Simulation summary

Calculations on the etch step (*O)3GeF + HF(g) → (*O)2GeF2 + *OH (HF breaking the Ge-O back bond; Ge in place of the reacting Si atom) on α-cristobalite SiO2(101) with 4.9 single silanols per nm² (1.63 nm² cell) with r2SCAN+rVV10 yield a highest occupied level of the slab (before the step, relative to vacuum) of -8.28 eV, a lowest unoccupied level of the slab (before the step, relative to vacuum) of -1.99 eV and a change in the cell's outward dipole (at the transition state, from the surface before the step) of -0.12 e Å. With r2SCAN+rVV10, we obtain for the etch step (*N)3Si(NH2) + HF(g) + NH3(g) → (*N)3SiF + NH3(g) + NH3(g) (HF replacing NH2, with NH3 as the proton's relay) on amorphous Si3N4 with 4.3 NH2 and 4.3 NH per nm² (at the Si that starts bonded to N at 1.72, N at 1.75, N at 1.77 and N at 1.77 Å, whose 1.72 Å bond breaks, 1.16 nm² cell) (remark: its edge-sharing tetrahedra may be unusually reactive; one patch of a glass that a learned potential made; one site of one small amorphous model; the surface is metastable, as it has a lower form) a highest occupied level of the slab (after the step, with any gaseous product gone, relative to vacuum) of -4.72 eV, a lowest unoccupied level of the slab (after the step, with any gaseous product gone, relative to vacuum) of -0.86 eV and a change in the cell's outward dipole (after the step, with any gaseous product gone, from the surface before the step) of -0.14 e Å. Calculations on the etch step (*Si)2(*SiH)SiBr + HBr(g) → (*Si)2SiBr2 + *SiH2 (HBr breaking the Si-Si dimer bond) on Si(100)-(2×1):H with one H per dimer atom (1.18 nm² cell) with r2SCAN+rVV10 (remark: its k-points omit Γ, so the gap may be too wide) yield a highest occupied level of the slab (before the step, relative to vacuum) of -5.45 eV, a lowest unoccupied level of the slab (before the step, relative to vacuum) of -3.78 eV, a highest occupied level of the slab (after the step, with any gaseous product gone, relative to vacuum) of -5.41 eV and a lowest unoccupied level of the slab (after the step, with any gaseous product gone, relative to vacuum) of -3.68 eV. Calculations on hydroxylated monoclinic-phase HfO2(-111) with 2.3 terminal OH/nm² and 2.3 bridging OH/nm², after adsorbing 4.6 HCl/nm² (1.31 nm² cell) with HSE06//r2SCAN+rVV10 yield a highest occupied level of the slab (relative to vacuum) of -8.43 eV and a lowest unoccupied level of the slab (relative to vacuum) of -2.96 eV. Calculations on Si0.5Ge0.5(100)-(2×1), with one H on each dimer atom, after replacing 6.5 H per nm² by F (1.23 nm² cell) with r2SCAN+rVV10 (remark: a rebuilt layer, which a real surface needn't reach; one random arrangement of the alloy; this method missed its lab check on level shifts) yield a highest occupied level of the slab (relative to vacuum) of -5.95 eV and a lowest unoccupied level of the slab (relative to vacuum) of -5.47 eV.